Simulation summary

Calculations on potassium tetrachloroplumbate(II) (space group C2/m) (using the Rb2PbCl4 cell parameters) with PBEsol yield a Debye temperature Θ_D from the average sound velocity of 136.5 K.

With PBEsol, we obtain for MgBeMn2Te4 (space group Cm) a Debye temperature Θ_D from the average sound velocity of 183.1 K.

Calculations on ω-titanium with PBEsol yield a Debye temperature Θ_D from the average sound velocity of 475.8 K. When Ti (phase not stated) is measured, the Debye temperature is 420 K (calorimetric, from low-temperature heat capacity).

With r2SCAN, we obtain for lead(II) zirconate (space group P2_1/m) a Debye temperature Θ_D from the average sound velocity of 329.4 K.

Calculations on Ag2Cu7 (space group Immm) with r2SCAN yield a Debye temperature Θ_D from the average sound velocity of 276.6 K.

With PBEsol, we obtain for ScCuGa2 (space group Cmcm) a Debye temperature Θ_D from the average sound velocity of 400.5 K.

With AM05, we obtain for LuZrN2 (space group P4/mmm) a Debye temperature Θ_D from the average sound velocity of 592.7 K.

With r2SCAN, we obtain for YCoAlGa (space group Cmc21) a Debye temperature Θ_D from the average sound velocity of 370.9 K.

With PBEsol, we obtain for MgYAg2 (space group P4/mmm) a Debye temperature Θ_D from the average sound velocity of 235.7 K.

With rVV10, we obtain for HfNi2Zn (space group P4/mmm) a Debye temperature Θ_D from the average sound velocity of 298.5 K.

Calculations on K2HgSnSe4 (space group I-42m) with PBEsol yield a Debye temperature Θ_D from the average sound velocity of 162.6 K.

With PBEsol, we obtain for Mg2Sn3O8 (space group C2/m) (on the lattice of Mg2Ru3O8) a Debye temperature Θ_D from the average sound velocity of 398.0 K.